{"compound": "Lu2MoO6", "space_group": "I-42m", "method": "r2SCAN", "remark": "has imaginary modes", "most negative vibrational frequency of the lattice [1/cm]": -75, "high-frequency edge of the phonon DOS [1/cm]": 987, "highest zone-centre LO frequency [1/cm]": 987}
{"compound": "double perovskite InO6SbSr2", "method": "r2SCAN", "high-frequency edge of the phonon DOS [1/cm]": 741, "average phonon frequency [1/cm]": 311, "Debye characteristic temperature from the first moment of the phonon spectrum [K]": 597, "width of the widest forbidden frequency range between phonon bands [1/cm]": 54, "zero-point energy [meV/atom]": 57.9, "specific heat at constant volume at 298 K [J g⁻¹ K⁻¹]": 0.397}